the reaction Ir(CH2CHCHCH2)(Cp)* → Ir(cyclo[CCHCHCHCH])(CH2CHCHCH2)* + H* on Ir(111) precovered with 5.6 CO per nm², 1.61 nm² cell | harmonic transition-state theory on optB88-vdW//rev-vdW-DF2 (remark: the same calculation in rev-vdW-DF2 missed its lab check on clean surfaces' barriers; the barrier may be too low, as DFT didn't follow the whole path; may be too fast, as any rise to the separated fragments isn't counted) | base-10 logarithm of the forward reaction rate constant in s⁻¹ at 200 °C 10.4 | base-10 logarithm of the forward reaction rate constant in s⁻¹ at 300 °C 10.8 | base-10 logarithm of the forward reaction rate constant in s⁻¹ at 400 °C 11.1
the reaction HCHO* → HCO* + H* on Rh(111) precovered with 9.9 CO per nm², 1.01 nm² cell | harmonic transition-state theory on r²SCAN+rVV10//rev-vdW-DF2 (remark: the same calculation in rev-vdW-DF2 missed its lab check on clean surfaces' barriers; the barrier may be too high, as the path starts above the reactants' lowest state; the slab's lower magnetic state isn't used) | base-10 logarithm of the forward reaction rate constant in s⁻¹ at 200 °C 8.4 | base-10 logarithm of the forward reaction rate constant in s⁻¹ at 300 °C 9.0 | base-10 logarithm of the forward reaction rate constant in s⁻¹ at 400 °C 9.5 | log10 of the reverse rate constant in s⁻¹ at 300 °C, per site at unit coverages 5.5
reaction Ru(OH)* → Ru* + OH* on Al/Ru-terminated RuAl(110) | harmonic transition-state theory on r²SCAN+rVV10//rev-vdW-DF2 (remark: the same calculation in rev-vdW-DF2 missed its lab check on barriers; the slab's lower magnetic state isn't used) | base-10 logarithm of the forward reaction rate constant in s⁻¹ at 200 °C 6.1 | base-10 logarithm of the forward reaction rate constant in s⁻¹ at 300 °C 7.1 | base-10 logarithm of the forward reaction rate constant in s⁻¹ at 400 °C 7.8 | log10 of the reverse rate constant in s⁻¹ at 300 °C, per site at unit coverages 8.5
reaction Ru(CH2CHCHCH2)(PhEt)* → Ru(CH2CHCHCH2)* + PhEt* on Ru(0001) precovered with 1.3 PhEt per nm², 1.59 nm² cell, PhEt: ethylbenzene | harmonic transition-state theory on rev-vdW-DF2 (remark: this method missed its lab check on clean surfaces' barriers; an adsorbate's ring lies on the surface, and has nearly left its metal; an earlier saddle may be higher; may be too fast, as any rise to the separated fragments isn't counted) | base-10 logarithm of the forward reaction rate constant in s⁻¹ at 200 °C 11.8 | base-10 logarithm of the forward reaction rate constant in s⁻¹ at 300 °C 12.0 | base-10 logarithm of the forward reaction rate constant in s⁻¹ at 400 °C 12.1
dissociation of adsorbed (CH<sub>3</sub>)<sub>3</sub>CNH<sub>2</sub> into adsorbed (CH<sub>3</sub>)<sub>3</sub>CNH and H on Br-precovered Mo(110) (5.3 Br atoms per nm²), 1.12 nm² of surface per periodic cell | harmonic transition-state theory on r²SCAN+rVV10//rev-vdW-DF2 (remark: the same calculation in rev-vdW-DF2 missed its lab check on clean surfaces' barriers; the layer rearranges into a higher form than its reference, and a lower one may exist; may be too fast, as any rise to the separated fragments isn't counted) | base-10 logarithm of the forward reaction rate constant in s⁻¹ at 200 °C 3.5 | base-10 logarithm of the forward reaction rate constant in s⁻¹ at 300 °C 5.2 | base-10 logarithm of the forward reaction rate constant in s⁻¹ at 400 °C 6.5
CH<sub>2</sub>CHCC* dissociation to CHCHCC* and H* on C54-phase TiSi<sub>2</sub>(131) with mixed Si/Ti termination (indexed with a < b < c) | harmonic transition-state theory on rev-vdW-DF2 (remark: this method missed its lab check on barriers) | base-10 logarithm of the forward reaction rate constant in s⁻¹ at 200 °C 7.3 | base-10 logarithm of the forward reaction rate constant in s⁻¹ at 300 °C 8.2 | base-10 logarithm of the forward reaction rate constant in s⁻¹ at 400 °C 8.8 | log10 of the reverse rate constant in s⁻¹ at 300 °C, per site at unit coverages 9.3
the reaction Mo(C6H6)2* → Mo(C6H6)* + C6H6* on Si-terminated tetragonal MoSi2(112) precovered with 1.2 C6H6 per nm², 1.65 nm² cell | harmonic transition-state theory on r²SCAN+rVV10//rev-vdW-DF2 (remark: the same calculation in rev-vdW-DF2 missed its lab check on clean surfaces' barriers; an adsorbed state may be short-lived; the path may rise further; only an estimate, as no saddle converged; may be too fast, as any rise to the separated fragments isn't counted) | base-10 logarithm of the forward reaction rate constant in s⁻¹ at 200 °C 11.8 | base-10 logarithm of the forward reaction rate constant in s⁻¹ at 300 °C 11.8 | base-10 logarithm of the forward reaction rate constant in s⁻¹ at 400 °C 11.8
reaction HfH(cyclo[CCHCHCHCH])Cl* → HfH(cyclo[CCHCHCHCH])* + Cl* on Hf/N-terminated HfN(100) | harmonic transition-state theory on RPBE//rev-vdW-DF2 | base-10 logarithm of the forward reaction rate constant in s⁻¹ at 200 °C 1.8 | base-10 logarithm of the forward reaction rate constant in s⁻¹ at 300 °C 3.7 | base-10 logarithm of the forward reaction rate constant in s⁻¹ at 400 °C 5.1 | log10 of the reverse rate constant in s⁻¹ at 300 °C, per site at unit coverages 7.1